DFT results

crystal	symmetry	case	theory	remark	result
SrBe2P2	P-3m1, no. 164	-	DFT (PBEsol)	-	hole mass (harmonic mean over directions) 0.273 m_e; shear modulus (Hill average) 54.25 GPa; Young's modulus (Hill average) 132.8 GPa; elastic constant C11 165.3 GPa; elastic constant C12 29.93 GPa
Hg3Ga3TeSe2I3	P31m, no. 157	-	r²SCAN+D3(BJ)	-	hole mass (harmonic mean over directions) 0.332 m_e; highest zone-centre vibration of the computed cell 260.7 cm⁻¹; energy of mixing from HgGaTeI and HgGaSeI in the P3m1 structure -0.708 meV/atom
AlPS2TeSe	P1	1 + 1 superlattice	mTASK	-	hole mass (harmonic mean over directions) 0.996 m_e
Cs2KInBr2Cl2	P2/m, no. 10	-	HLE16	doubtful	hole mass (harmonic mean over directions) 2.358 m_e